Relaxed structures from a DFT study of Cd on Al's site at the Al core of the 30° Shockley partial in AlP (F-43m)

They can include metastable forms and reference structures, such as a clean host or a free molecule. Learned potentials proposed many of the starting structures, and made any amorphous part.

The defect in the dipole's cell (Al287CdP288, charge +1), relaxed in r2SCAN:
576
Lattice="20.7067 -18.9869 0.9243 19.6401 18.9869 -0.847 0 0 15.4947" pbc="T T T"
P 12.067 9.075 -0.357
Al 27.741 9.871 -0.305
P 16.6 5.921 -0.195
P 23.32 5.915 -0.165
Al 18.84 6.704 -0.164
Al 25.543 6.712 -0.223
P 18.815 9.074 -0.181
P 25.518 9.077 -0.228
Al 14.318 9.861 -0.245
Al 21.051 9.86 -0.177
P 14.345 12.24 -0.224
Al 16.595 13.023 -0.154
Al 23.285 13.019 -0.176
P 21.16 2.753 -0.082
Al 23.384 3.546 -0.108
Al 16.667 3.555 -0.128
P 21.056 12.231 -0.147
P 16.667 15.4 -0.071
P 23.31 15.39 -0.105
Al 14.695 0.401 0.042
Al 21.288 0.384 0.042
Al 18.916 16.203 -0.049
P 12.532 -0.445 0.128
Al 25.925 -2.785 0.232
P 30.632 -3.517 0.261
Al 12.556 -2.819 0.272
P 28.299 -6.702 0.379
Al 10.36 -6.077 0.445
Al 30.553 -5.873 0.445
P 10.396 -3.753 0.451
P 8.102 -6.761 0.57
Al 5.884 -2.793 0.679
Al 32.834 -2.802 0.73
P 5.931 -0.411 0.812
Al 3.775 0.429 0.915
P 39.803 -0.406 1.019
P 33.076 -0.404 1.068
Al 37.587 0.398 1.074
P 4.088 2.783 1.154
Al 6.365 3.553 1.222
P 6.42 5.923 1.324
Al 31.083 0.684 1.434
Al 33.38 3.664 1.371
P 33.367 6.009 1.437
Al 8.682 6.687 1.501
P 9.253 -0.593 1.611
P 11.03 2.713 1.608
P 31.142 2.97 1.569
Al 28.88 6.764 1.603
P 28.872 9.119 1.619
Al 10.942 9.897 1.556
Al 13.271 3.543 1.724
P 13.216 5.913 1.652
P 26.668 5.945 1.712
Al 15.463 6.704 1.729
P 15.448 9.077 1.704
Al 24.399 9.861 1.717
P 24.397 12.229 1.745
P 17.797 2.758 1.83
P 24.505 2.756 1.836
Al 20.031 3.546 1.842
Al 26.705 3.58 1.758
P 19.965 5.915 1.78
Al 22.197 6.703 1.769
P 22.17 9.072 1.756
Al 17.692 9.861 1.754
P 17.71 12.235 1.783
Al 19.95 13.025 1.8
P 29.098 -0.282 1.936
P 20.007 15.399 1.879
Al 22.242 16.205 1.858
P 15.723 -0.4 2.031
P 22.435 -0.408 1.984
Al 11.359 0.385 1.982
Al 17.945 0.393 1.987
Al 24.659 0.386 1.959
P 18.095 -16.215 2.112
Al 20.333 -15.416 2.079
P 20.324 -3.559 2.107
Al 15.851 -2.768 2.134
Al 22.56 -2.778 2.114
P 20.39 -13.046 2.159
Al 22.633 -12.259 2.171
Al 15.96 -12.217 2.211
P 15.947 -9.856 2.243
P 22.648 -9.891 2.2
Al 18.182 -9.077 2.2
Al 24.893 -9.109 2.246
P 18.153 -6.711 2.187
P 24.877 -6.745 2.22
Al 20.389 -5.928 2.172
P 13.633 -3.571 2.23
P 26.973 -3.593 2.193
Al 13.677 -5.941 2.266
Al 27.115 -5.928 2.286
Al 9.225 -2.897 2.302
Cd 29.377 -2.811 2.32
P 29.409 -9.912 2.385
Al 11.469 -9.102 2.372
P 11.455 -6.744 2.407
P 31.664 -6.7 2.434
Al 6.982 -5.977 2.515
Al 33.92 -5.943 2.625
P 6.999 -3.614 2.566
Al 7.243 0.397 2.621
P 33.974 -3.557 2.7
Al 36.243 -2.793 2.788
P 2.747 -0.406 2.863
Al 0.538 0.404 2.914
P 36.417 -0.41 2.98
Al 34.225 0.438 3.034
P 7.544 2.716 3.143
P 34.401 2.798 3.296
Al 32.248 6.754 3.401
Al 9.826 3.461 3.481
Al 29.975 3.663 3.532
P 9.819 5.854 3.465
P 30.007 6.006 3.528
P 12.066 9.073 3.516
Al 12.065 6.687 3.566
P 25.523 9.09 3.645
Al 14.314 9.866 3.628
Al 27.748 9.89 3.564
P 14.337 12.248 3.648
P 14.407 2.75 3.699
P 27.805 2.813 3.718
Al 16.656 3.542 3.749
P 16.595 5.912 3.679
P 23.322 5.92 3.706
Al 18.837 6.7 3.711
Al 25.542 6.724 3.653
P 18.817 9.072 3.692
Al 21.054 9.862 3.697
P 21.068 12.236 3.726
Al 16.588 13.025 3.719
Al 23.301 13.031 3.697
P 21.161 2.755 3.788
Al 23.381 3.551 3.764
P 16.646 15.403 3.8
P 23.36 15.408 3.766
Al 18.895 16.2 3.822
P 19.088 -0.406 3.917
P 25.776 -0.412 3.923
Al 14.54 0.391 3.935
Al 21.304 0.387 3.903
Al 27.961 0.457 3.854
P 21.434 -16.211 4.011
Al 23.683 -15.414 4.024
Al 19.201 -2.773 4.036
P 12.279 -0.41 4.047
Al 17.001 -15.406 4.063
P 17.043 -13.035 4.138
P 23.751 -13.044 4.111
Al 19.281 -12.246 4.104
P 19.29 -9.875 4.136
Al 21.53 -9.09 4.134
P 21.509 -6.719 4.119
Al 17.034 -5.932 4.126
Al 23.753 -5.937 4.141
P 16.977 -3.565 4.066
P 23.671 -3.563 4.088
Al 25.916 -2.794 4.099
Al 26.003 -12.259 4.177
P 26.034 -9.884 4.195
Al 14.83 -9.087 4.193
P 14.806 -6.724 4.187
P 28.298 -6.704 4.246
Al 12.492 -2.774 4.15
P 12.601 -9.882 4.278
Al 28.285 -9.089 4.298
Al 10.306 -5.915 4.327
P 10.258 -3.51 4.339
P 8.095 -6.734 4.441
Al 30.563 -5.914 4.379
P 30.654 -3.555 4.4
Al 5.96 -2.791 4.547
P 6.226 -0.415 4.638
Al 32.869 -2.814 4.68
Al 3.96 0.395 4.761
P 39.734 -0.408 4.891
Al 37.523 0.402 4.947
P 33.08 -0.407 4.958
P 4.12 2.763 5.02
Al 6.384 3.54 5.079
P 6.428 5.913 5.187
Al 33.358 3.638 5.271
P 33.354 5.989 5.326
Al 8.685 6.681 5.369
Al 10.95 9.867 5.445
Al 31.09 0.627 5.465
P 10.985 2.682 5.508
P 31.115 2.922 5.461
P 13.205 5.894 5.528
Al 28.873 6.77 5.476
P 28.869 9.123 5.484
Al 13.247 3.518 5.607
P 26.66 5.953 5.589
Al 15.455 6.694 5.601
Al 22.198 6.701 5.644
P 15.445 9.069 5.573
P 22.169 9.069 5.63
Al 17.691 9.858 5.624
Al 24.398 9.857 5.592
P 24.392 12.223 5.623
P 17.802 2.757 5.7
P 24.489 2.758 5.71
Al 20.035 3.545 5.715
Al 26.685 3.592 5.651
P 19.967 5.913 5.653
P 17.712 12.233 5.651
Al 19.952 13.026 5.667
P 20.009 15.401 5.739
Al 22.245 16.21 5.714
P 15.74 -0.408 5.841
P 29.09 -0.416 5.835
Al 17.957 0.392 5.829
Al 24.621 0.387 5.831
P 22.407 -0.41 5.86
P 18.079 -16.214 5.988
Al 20.321 -15.412 5.954
P 20.388 -13.042 6.034
Al 22.631 -12.247 6.045
P 20.31 -3.563 5.993
Al 15.851 -2.774 5.99
Al 22.54 -2.78 6
Al 15.949 -12.228 6.092
P 15.941 -9.865 6.124
P 22.655 -9.876 6.074
Al 18.176 -9.083 6.078
Al 24.903 -9.092 6.12
P 18.147 -6.715 6.068
P 24.897 -6.717 6.093
Al 13.68 -5.948 6.123
Al 20.383 -5.932 6.05
P 13.634 -3.58 6.061
P 27.111 -3.551 6.074
Al 11.238 0.374 6.066
Al 11.468 -9.108 6.214
P 11.457 -6.751 6.21
Al 27.147 -5.931 6.161
Al 29.378 -2.796 6.174
P 29.41 -9.919 6.256
P 31.683 -6.742 6.337
Al 6.977 -5.989 6.402
Al 9.197 -2.892 6.403
Al 33.929 -5.948 6.513
P 6.978 -3.629 6.478
P 34.003 -3.562 6.623
Al 36.261 -2.789 6.683
P 2.765 -0.398 6.662
Al 0.547 0.404 6.736
Al 7.119 0.418 6.71
P 36.399 -0.408 6.872
Al 34.194 0.424 6.98
P 7.506 2.751 7.039
P 9.207 -0.584 7.082
P 34.392 2.788 7.188
P 9.812 5.865 7.342
Al 32.233 6.769 7.284
Al 9.803 3.478 7.369
Al 29.97 3.668 7.428
P 29.994 6.015 7.395
Al 12.065 6.68 7.446
P 12.074 9.061 7.4
Al 27.74 9.871 7.439
Al 25.539 6.715 7.537
P 25.516 9.079 7.523
Al 14.322 9.857 7.503
P 14.353 12.236 7.524
P 14.432 2.753 7.569
P 27.805 2.784 7.571
Al 23.379 3.545 7.649
Al 16.668 3.553 7.618
P 16.601 5.919 7.55
P 23.318 5.914 7.584
Al 18.841 6.702 7.583
P 18.816 9.072 7.564
Al 21.052 9.859 7.57
P 21.057 12.23 7.598
Al 16.601 13.022 7.593
Al 23.286 13.02 7.57
P 23.311 15.39 7.639
Al 27.921 0.42 7.73
P 21.156 2.753 7.667
P 16.675 15.398 7.677
Al 18.921 16.204 7.696
P 19.055 -0.402 7.798
P 25.732 -0.412 7.779
Al 14.696 0.4 7.788
Al 21.283 0.385 7.786
P 21.438 -16.212 7.874
Al 16.988 -15.41 7.943
Al 23.689 -15.415 7.882
P 16.955 -3.558 7.944
P 23.698 -3.566 7.945
Al 19.183 -2.77 7.915
P 12.533 -0.446 7.875
P 17.041 -13.04 8.015
P 23.754 -13.045 7.975
Al 26.008 -12.268 8.044
Al 19.278 -12.248 7.98
P 19.292 -9.877 8.009
Al 21.532 -9.09 8.009
P 21.514 -6.72 7.992
Al 17.022 -5.927 8.002
Al 23.757 -5.937 8.017
Al 12.555 -2.819 8.018
Al 25.941 -2.78 7.978
P 26.035 -9.889 8.066
Al 14.818 -9.081 8.069
P 14.789 -6.714 8.064
P 28.295 -6.713 8.126
P 12.582 -9.855 8.153
Al 28.287 -9.102 8.172
Al 10.359 -6.078 8.192
Al 30.545 -5.9 8.228
P 10.396 -3.754 8.198
P 30.566 -3.498 8.169
P 8.101 -6.762 8.314
Al 5.885 -2.794 8.424
Al 32.835 -2.74 8.541
P 5.931 -0.411 8.557
Al 3.775 0.429 8.658
P 39.793 -0.404 8.752
Al 37.572 0.398 8.806
P 32.98 -0.363 8.865
P 4.089 2.783 8.9
Al 6.365 3.552 8.969
P 6.42 5.923 9.072
Al 33.311 3.626 9.153
P 33.352 5.983 9.194
Al 8.683 6.682 9.249
P 31.084 2.922 9.318
Al 10.946 9.883 9.31
P 9.252 -0.593 9.358
P 11.03 2.711 9.356
P 13.22 5.905 9.401
Al 28.875 6.77 9.354
P 15.454 9.071 9.449
P 28.868 9.124 9.362
Al 13.273 3.537 9.472
Al 26.718 3.561 9.533
P 19.964 5.915 9.529
P 26.669 5.932 9.461
Al 15.466 6.699 9.476
Al 22.196 6.703 9.52
P 22.17 9.072 9.504
Al 17.696 9.859 9.5
Al 24.398 9.864 9.467
P 17.717 12.232 9.528
P 24.396 12.231 9.492
Al 19.954 13.025 9.545
P 28.999 -0.427 9.644
P 17.796 2.758 9.578
P 24.506 2.755 9.589
Al 20.03 3.546 9.593
P 20.015 15.399 9.622
Al 22.247 16.206 9.603
P 22.417 -0.41 9.733
Al 11.359 0.383 9.729
Al 17.946 0.394 9.736
Al 24.634 0.385 9.719
Al 20.327 -15.415 9.824
P 15.724 -0.4 9.779
P 18.089 -16.217 9.856
P 20.391 -13.044 9.906
Al 22.635 -12.254 9.918
P 22.655 -9.882 9.948
Al 18.176 -9.083 9.949
P 18.151 -6.715 9.935
Al 20.387 -5.93 9.921
P 20.324 -3.561 9.855
Al 15.847 -2.768 9.882
Al 22.56 -2.779 9.865
Al 31.054 0.645 9.913
Al 15.942 -12.23 9.964
P 15.942 -9.866 9.991
Al 24.902 -9.098 9.994
P 24.892 -6.725 9.968
Al 13.675 -5.941 10.014
Al 27.138 -5.938 10.041
P 13.631 -3.571 9.977
P 27.089 -3.565 9.954
Al 9.225 -2.897 10.048
Al 29.331 -2.754 10.012
P 29.41 -9.916 10.134
Al 11.467 -9.103 10.122
P 11.454 -6.744 10.154
P 31.675 -6.713 10.19
Al 6.982 -5.978 10.262
P 6.999 -3.614 10.312
Al 33.932 -5.947 10.373
Al 7.241 0.396 10.368
P 33.992 -3.567 10.454
Al 36.26 -2.787 10.539
P 2.747 -0.405 10.604
Al 0.537 0.405 10.65
P 36.457 -0.414 10.722
Al 34.242 0.372 10.8
P 7.543 2.715 10.89
P 34.393 2.76 11.044
Al 9.826 3.458 11.229
P 9.819 5.851 11.214
Al 32.239 6.756 11.151
Al 30.025 3.686 11.296
P 29.995 6.032 11.277
Al 12.067 6.678 11.314
P 12.074 9.061 11.261
Al 27.748 9.891 11.312
P 14.407 2.749 11.449
P 16.595 5.911 11.428
Al 25.546 6.722 11.399
P 18.818 9.072 11.441
P 25.523 9.089 11.392
Al 14.32 9.858 11.373
Al 21.055 9.863 11.445
P 14.348 12.236 11.391
Al 23.301 13.033 11.445
P 21.163 2.756 11.538
P 27.854 2.762 11.452
Al 16.656 3.541 11.498
Al 23.385 3.549 11.518
P 23.324 5.919 11.455
Al 18.837 6.7 11.459
P 21.068 12.238 11.474
Al 16.596 13.021 11.465
P 16.667 15.396 11.541
P 23.36 15.41 11.515
Al 27.964 0.375 11.621
Al 18.908 16.201 11.566
P 19.089 -0.404 11.668
P 25.747 -0.41 11.678
Al 14.541 0.391 11.684
Al 21.306 0.388 11.66
P 21.434 -16.21 11.753
Al 16.979 -15.417 11.807
Al 23.683 -15.412 11.768
P 16.975 -3.564 11.812
P 23.697 -3.566 11.821
Al 19.198 -2.772 11.781
P 12.279 -0.409 11.795
P 17.042 -13.042 11.884
P 23.753 -13.042 11.857
Al 26.004 -12.256 11.924
Al 19.278 -12.249 11.85
P 19.291 -9.877 11.882
P 26.036 -9.88 11.943
Al 14.829 -9.086 11.94
Al 21.531 -9.089 11.882
P 14.806 -6.723 11.934
P 21.513 -6.719 11.865
Al 17.033 -5.931 11.873
Al 23.756 -5.937 11.894
Al 12.491 -2.774 11.898
Al 25.939 -2.777 11.866
P 12.602 -9.879 12.025
Al 28.289 -9.092 12.048
P 28.3 -6.703 12
P 30.575 -3.466 11.981
Al 10.305 -5.914 12.074
Al 30.549 -5.875 12.092
P 10.256 -3.509 12.087
P 8.094 -6.733 12.189
Al 5.96 -2.791 12.295
Al 32.868 -2.77 12.394
P 6.223 -0.415 12.385
Al 3.957 0.396 12.507
Al 31.124 0.644 12.528
P 39.758 -0.409 12.636
Al 37.552 0.401 12.687
P 33.196 -0.431 12.768
P 4.119 2.764 12.765
Al 6.383 3.54 12.825
P 6.429 5.915 12.933
Al 33.345 3.637 13.005
P 33.365 5.992 13.067
Al 8.685 6.683 13.116
P 31.139 2.907 13.207
Al 28.874 6.779 13.223
P 28.868 9.131 13.236
Al 10.948 9.88 13.171
P 10.985 2.682 13.256
P 13.205 5.894 13.278
P 26.667 5.944 13.327
Al 15.455 6.694 13.35
P 15.446 9.069 13.323
Al 24.399 9.858 13.338
P 17.802 2.758 13.449
Al 13.247 3.518 13.357
Al 26.715 3.576 13.364
P 19.967 5.914 13.402
Al 22.199 6.701 13.391
P 22.17 9.07 13.378
Al 17.691 9.858 13.373
P 17.712 12.233 13.401
P 24.392 12.224 13.371
Al 19.952 13.026 13.417
P 24.507 2.757 13.458
Al 20.035 3.545 13.464
P 20.01 15.401 13.49
Al 22.246 16.211 13.465
P 15.741 -0.406 13.591
P 22.417 -0.408 13.617
P 29.2 -0.35 13.562
Al 17.957 0.393 13.58
Al 24.637 0.387 13.6
P 18.086 -16.213 13.725
Al 20.324 -15.411 13.697
P 20.313 -3.561 13.73
Al 15.852 -2.773 13.738
Al 22.544 -2.778 13.733
P 20.391 -13.04 13.779
Al 15.952 -12.224 13.835
Al 22.633 -12.244 13.792
P 22.659 -9.873 13.821
Al 18.179 -9.08 13.824
P 18.15 -6.712 13.813
P 24.903 -6.712 13.843
Al 20.385 -5.93 13.796
P 13.635 -3.578 13.809
P 27.125 -3.535 13.824
Al 11.237 0.374 13.814
P 15.946 -9.86 13.87
Al 24.906 -9.087 13.87
Al 13.68 -5.945 13.87
Al 27.152 -5.914 13.916
Al 29.385 -2.719 13.864
P 29.411 -9.916 14.004
Al 11.469 -9.104 13.959
P 11.457 -6.747 13.957
P 31.678 -6.727 14.044
Al 6.978 -5.989 14.151
Al 33.931 -5.955 14.246
P 6.977 -3.629 14.227
Al 9.197 -2.892 14.151
P 34.02 -3.578 14.32
Al 36.273 -2.79 14.41
P 2.769 -0.398 14.414
Al 0.551 0.404 14.489
Al 7.118 0.418 14.458
P 36.469 -0.415 14.629
Al 34.279 0.424 14.683
P 9.206 -0.583 14.83
P 7.504 2.752 14.786
P 34.42 2.792 14.915
Al 32.242 6.78 15.014
Al 9.802 3.48 15.117
Al 30.001 3.676 15.12
P 9.811 5.867 15.089
P 30.006 6.023 15.143
Al 12.062 6.69 15.189
P 14.431 2.754 15.318
P 27.826 2.818 15.309
Al 27.997 0.461 15.447
P 19.059 -0.4 15.547
P 25.798 -0.404 15.535
P 21.438 -16.211 15.62
Al 23.69 -15.415 15.63
Al 17.007 -15.405 15.683
P 23.755 -13.045 15.722
Al 19.285 -12.244 15.725
P 21.515 -6.718 15.737
Al 17.025 -5.924 15.748
P 16.96 -3.555 15.689
P 23.681 -3.561 15.677
Al 19.189 -2.769 15.658
P 17.051 -13.034 15.758
Al 26.009 -12.266 15.79
P 19.295 -9.875 15.756
P 26.037 -9.889 15.814
Al 14.822 -9.075 15.813
Al 21.534 -9.088 15.756
P 14.792 -6.709 15.81
Al 23.757 -5.933 15.766
P 12.586 -9.847 15.898
Al 28.287 -9.089 15.919
